Simulation summary

Calculations on an As vacancy near the heterointerface of In0.5Ga0.5As grown pseudomorphically on InP(001) (located in In0.5Ga0.5As, interface 1 at a distance of 0.8 Å) with TASK (remark: one site in one model; a metastable level in HSE06; the same calculation in HSE06 missed its lab check) yield a Fermi level position above the In0.5Ga0.5As VBM where the stable charge state changes between +1 and 0 of 0.52 eV and a Fermi level position above the In0.5Ga0.5As VBM where the stable charge state changes between 0 and -1 of 0.49 eV. Calculations on a Ga vacancy near the interface between Al2O3 and In0.5Ga0.5As(110) (distance 9.1 Å into In0.5Ga0.5As from interface 2, (110) lower face of In0.5Ga0.5As meeting Al2O3, site coordinated by 4 As) with TASK (remark: one site in one model; a metastable level in HSE06; the defect moves or rebonds away from this site; the same calculation in HSE06 missed its lab check) yield a Fermi level position above the In0.5Ga0.5As VBM where the stable charge state changes between +1 and 0 of 0.72 eV and a Fermi level position above the In0.5Ga0.5As VBM where the stable charge state changes between 0 and -1 of 0.40 eV.